Calculated properties

Calculations on a sodium-on-tantalum substitution in rhombohedral tantalum(IV) sulfide (R-3m) (1 in every 8 substituted) with MACE-MPA-0 (machine-learned potential) (remark: doubtful: it includes the strain energy of another functional's geometry) yield a ΔE_sub of 2.6 eV.
Calculations on Ge substituting for Al (site 4 of 4) in CaMg3Al8 (P3m1) (1 in 24) with r²SCAN+SOC (remark: doubtful: it includes the strain energy of another functional's geometry) yield a ΔE_sub of 0.1 eV.